First-principles data

At the hybrid DFT (HSE06) level, DyOF (space group R-3m) (remark: doubtful: the run may have ended in a false, metastable or unconverged electronic or spin state) shows a density of states within about 0.2 eV of the Fermi level of 1.073 states/eV per atom and a spin polarisation near the Fermi level of -100 %.
At the SOGGA level, CaCuAuSiSe₄ (space group #5) shows a volume of 22.0 Å³/atom.
At the hybrid DFT (HSE06) level, Rh₆Zn₅B (001) (space group #71) (film thickness 12.2 Å) shows a work function of 4.58 eV.
According to hybrid DFT (HSE06), Sn₂Si₅ (100) (space group #12) (16.4 Å film with H-terminated surfaces) has a distance between the film's outermost nuclei other than H of 16.15 Å and a shortest distance between two atoms other than H of 2.329 Å.
At the optPBE-vdW level, Nb₃Ru (100) (space group #71) (film thickness 9.6 Å) (remark: doubtful: it includes the strain energy of another functional's geometry) shows a surface energy of 2.77 J/m2.
According to MACE-MPA-0 (machine-learned potential), Mg8Rh2Au (space group C2/m) has a lowest optical phonon at the zone centre (negative if imaginary) of 41.58 cm⁻¹.
According to hybrid DFT (HSE06), CoNi₂Zn (101̄0) (space group #166) (film thickness 3.6 Å) (remark: doubtful: it includes the strain energy of another functional's geometry) has a surface energy of 1.38 J/m2.
At the hybrid DFT (HSE06) level, Au on the Cu site in a sheet of Cu₂SnCl₆ (substitution level 1/8) shows an electron affinity of 4.57 eV.
According to hybrid DFT (HSE06), a neutral La-site vacancy (14-fold site) in La₅SnGe₂ (space group #69) (supercell size: 32 atoms, reference: pure elements) (remark: doubtful: it includes the strain energy of another functional's geometry) has a formation energy of 1.20 eV.
At the r2SCAN+D3(BJ)-ATM level, MgCdZnS₃ (space group #8) shows a formation energy of -1.19 eV/atom.
According to HSEsol, AgCu₂ (112̄0) (space group #151) (film thickness 8.4 Å) has a density of states within about 0.2 eV of the Fermi level of 0.206 states/eV per atom.
According to DFT (r2SCAN), a neutral In-on-P antisite defect in In₃GaPAs₃ (space group #1) (cell size N_atoms = 32) has a mean outward shift of the defect site's first shell of neighbours of 0.174 Å and a largest shift of a host atom of 0.268 Å.
At the r2SCAN+rVV10 level, the (110) surface of Pb4SnS5 (space group I4/m) (13.1 Å film) shows an electron affinity of 3.20 eV.
At the DFT (LDA) level, In6GaSn2 (space group C2/m) shows a formation energy of 0.04 eV/atom.
According to r2SCAN+rVV10, titanium dioxide-II (110) (space group #60) (film thickness 7.0 Å) has a surface energy of 1.23 J/m2. In the lab, TiO2 (rutile, P42/mnm) shows a mean surface energy of 2.2 J/m² (anhydrous surface).
According to DFT (PBEsol), Ca₄CdCu₃O₈ (space group #139) has a density of states within about 0.4 eV of the Fermi level of 0.141 states/eV per atom and an energy of mixing from CaCuO2 and CaCdO2 in the P4/mmm structure of -1.857 meV/atom.
At the v2-sregTM level, a neutral Ag-on-Cu antisite defect in Ni₃AgCu₂Sn₂ (space group #115) (cell size N_atoms = 32) shows a density of states within about 0.4 eV of the Fermi level of 0.509 states/eV per atom.
At the DFT (r2SCAN) level, BaSrSi (space group #62) shows a lattice constant a of 8.596 Å, a lattice constant b of 5.252 Å, a lattice constant c of 9.611 Å, a density of 3.873 g/cm³, a mean distance to the nearest neighbour of 3.284 Å and a mean distance from Sr to its 4 nearest neighbours of 3.244 Å.
According to DFT (LDA), CaZrIr₂Al (100) (space group #119) (film thickness 6.3 Å) (remark: doubtful) has a density of states within about 0.2 eV of the Fermi level of 0.562 states/eV per atom.
At the DFT (LDA) level, MgScNi (space group P4/mmm) (remark: doubtful: it includes the strain energy of another functional's geometry) shows a formation energy of -0.20 eV/atom.
According to PBEsol+DMFT, a neutral Pt-site vacancy (site 2 of 5) in VCoPt₁₄ (space group #123) (cell size N_atoms = 32) has a largest lasting moment of a d shell in the paramagnet of 1.702 μB and a largest instantaneous moment of a d shell of 1.959 μB.
According to DFT (r2SCAN), neutral interstitial Cu in KHO (space group #14) (cell size N_atoms = 24) has a net spin moment of the cell of 1 μB and a largest spin moment on one atom of 0.119 μB.
According to r2SCAN+SOC, Sc₂SbBi (010) (space group #57) (film thickness 10.8 Å) has a work function of 4.66 eV.
At the MACE-MPA-0 (machine-learned potential) level, KBiSe₂ (space group #160) (remark: without LO-TO splitting) shows a highest zone-center phonon frequency of 180 cm-1.
According to DFT (r2SCAN), a neutral W-site vacancy (site 1 of 2) in W₄MoSi₁₀ (space group #71) (supercell size: 30 atoms, reference: pure elements) has a formation energy of 3.67 eV.
At the DFT (PBEsol) level, Ge on the Al site (8-fold site) in TiIr₂RhAl₄ (space group #166) (substitution level 1/16) (remark: not the ground state) shows a density of states within about 0.4 eV of the Fermi level of 0.551 states/eV per atom, a net spin moment of the cell of 0.000 μB and a largest spin moment on one atom of 0.000 μB.
At the DFT (r2SCAN) level, RhAsP (space group P21) shows a mean electron effective mass of 1.58 m_e.
According to DFT (r2SCAN), a neutral Au vacancy (4-fold site) in La2Au3ZnGa4 (space group P-4m2) (30-atom cell, from the pure elements) has a formation energy of 1.77 eV.
At the hybrid DFT (HSE06) level, a neutral S vacancy (next to 1 Au and 2 Sc) in BaScAuS3 (space group P21/m) (48-atom cell) shows a calculated widest gap near the Fermi level of 1.811 eV and a calculated gap between filled and empty levels of 1.811 eV.
According to rVV10, Cu on the Ta site in tantalum disulfide (TaS₂) (space group #166) (substitution level 1/8) has a density of states within about 0.4 eV of the Fermi level of 0.481 states/eV per atom.
According to DFT (r2SCAN), a neutral Pd-site vacancy in CoPdSi (space group #129) (cell size N_atoms = 24) has a mean outward shift of the defect site's first shell of neighbours of -0.019 Å and a largest shift of a host atom of 0.048 Å.
At the DFT (PBEsol) level, Ba₂CaScTi₂O₉ (space group #164) shows a bulk modulus of 160 GPa.